| Crystal | Space group | Method | Result |
|---|---|---|---|
| rhombohedral ThPd₃Ba₄O₁₂ | R3̄m, #166 | r2SCAN meta-GGA | Ba 5p orbital occupancy per atom 5.9; occupied Ba 5p band center relative to the valence band maximum -11.34 eV; Pd 4d orbital occupancy per atom 7.9; occupied Pd 4d band center relative to the valence band maximum -3.67 eV; Th 6d orbital occupancy per atom 1.7; occupied Th 6d band center relative to the valence band maximum -2.99 eV |
| orthorhombic Ga₄AgTe₇ | Pmn2₁, #31 | r2SCAN+rVV10 | m_e* (DOS) 3.6 mₑ; effective conduction band density of states (300 K) 1.7e+20 per cm³; energy offset of the next same-spin conduction band 0.00 eV; effective mass (holes) 0.71 mₑ; valence band DOS mass 2.8 mₑ; VB effective density of states at 300 K 1.2e+20 per cm³ |
| Sr6N3BrF2 | P-3m1 | r2SCAN meta-GGA | distance between the nearest strontium and nitrogen atoms 2.59 Å; distance between the nearest strontium and fluorine atoms 2.77 Å; distance between the nearest strontium and bromine atoms 3.24 Å |
| tetragonal Sn₃Pd₁₂Mo | P4/mmm, #123 | r2SCAN meta-GGA | d ln M/d ln V 1.42; K 176 GPa |
| cubic PdNb₆Ta | Pm3̄, #200 | r2SCAN meta-GGA | nearest-neighbour Nb–Nb distance 2.61 Å; distance between the nearest niobium and palladium atoms 2.92 Å; distance between the nearest tantalum and niobium atoms 2.92 Å |
| monoclinic MoNaRbO₄ | P2₁/m, #11 | r2SCAN meta-GGA | energy above the hull (EAH) 57 meV per atom; cohesive energy E_c 4.89 eV per atom; mass per unit volume 3.35 g/cm³ |
| tetragonal SrRbF₃ | P4/mbm, #127 | r2SCAN meta-GGA | average Bader volume of Rb 28.0 Å³; average Bader volume of Sr 16.8 Å³; average Bader volume of F 18.7 Å³ |
| orthorhombic MgCa₄Ba | Pmma, #51 | r2SCAN meta-GGA | ρλ product along the least favorable axis 70.8 ×10⁻¹⁶ Ω m²; transport spin polarization -21 % |
| orthorhombic Tl₅SbS₄Cl₂ | Amm2, #38 | r2SCAN+rVV10 | electron effective mass m* 0.35 mₑ |
| PdTe2Se | P-1 | HSE06 hybrid DFT | computed band-gap energy (incl. SOC) 0.00 eV |
| Hf3Pt12In | P4/mmm | r2SCAN meta-GGA | density of electronic states at ε_F 0.29 per eV per atom |
| cubic Te | Pm3̄m, #221 | r2SCAN+rVV10 | lightness in the CIE L*a*b* color space 99; CIE 1976 a* coordinate 0.00; CIELAB b* (+ yellow, − blue) 0.00; CIELAB chroma 0.00 |